Calculated properties

[PBEsol on HSE06 geometries] gallium nitride, (Mn_Ga–Si_Ga) defect complex, charge +1, spin 2, about Cs symmetry, nucleus: Ga with 4 N at 1.94 to 1.96 Å, 3.16 Å from the atom with the most spin, mean of 2 alike: ⁶⁹Ga quadrupolar coupling constant CQ = 3.78 MHz, Voronoi spin population of the atom = 0.013 electrons
[DD-PBE0 on HSE06 geometries] beta-gallium(III) oxide in C2/m, Nb_Ga, charge +1, spin 1/2, on the Ga site with 6 O at a mean 2.00 Å, about Cs symmetry, nucleus: Ga with 4 O at 1.82 to 1.90 Å, 3.38 Å from the atom with the most spin: ⁶⁹Ga quadrupolar coupling constant CQ = 21.4 MHz, Voronoi spin population of the atom = 0.001 electrons